DFT results

Within r2SCAN+D4, Si3H2(NH2)NCl6 in P1 is found to have an enthalpy of formation of -1.01 eV atom⁻¹.